hybrid DFT (HSE06) predicts that a substitutional Cl impurity at the C site in 4H-CSi (4H polytype, charge +2, spin 1/2, on the hexagonal site of C, about Cs symmetry, nucleus: Cl with 4 Si at 2.26 to 2.50 Å, part of the defect, 2.5 Å from the atom with the most spin) has a ³⁵Cl quadrupole coupling constant of 13.4 MHz, an electric field gradient asymmetry parameter of 0.11, a Voronoi spin population of the atom of 0.020 electrons, a l = 0 projected spin population in the atom's PAW sphere of 0.007 electrons, an integrated p spin density inside the atomic PAW sphere of 0.005 electrons and a d-projected spin magnetization within the atom's PAW sphere of 0.002 electrons. DD-PBE0 on HSE06 geometries gives a substitutional Cl impurity at the O site in m-O2Zr (charge +2, spin 1/2, on the O site with 3 Zr at a mean 2.09 Å, about C1 symmetry, nucleus: Cl with 2 O at 2.40 to 2.60 Å and 4 Zr at 2.45 to 2.95 Å, part of the defect, 2.4 Å from the atom with the most spin) (remark: this charge is never the stable one) a ³⁵Cl quadrupole coupling constant of -19.5 MHz and a Voronoi spin population of the atom of 0.166 electrons. DD-PBE0 on HSE06 geometries predicts that a substitutional Cl impurity in cubic diamond (C) (charge 0, spin 3/2, about C2v symmetry, nucleus: Cl with 4 C at 1.72 to 2.05 Å, part of the defect, 2.05 Å from the atom with the most spin) (remark: the ground state is unsure) has a ³⁵Cl quadrupole coupling constant of -55.7 MHz and a Voronoi spin population of the atom of 0.573 electrons. DD-PBE0 on HSE06 geometries predicts that the complex formed by a substitutional Cl impurity at the O site and a vacant O site in alpha-Al2O3 (charge 0, spin 1/2, about C1 symmetry, nucleus: Cl with 4 Al at 2.17 to 2.33 Å, part of the defect, 2.27 Å from the atom with the most spin) has a ³⁵Cl quadrupole coupling constant of 15.0 MHz and a Voronoi spin population of the atom of 0.019 electrons.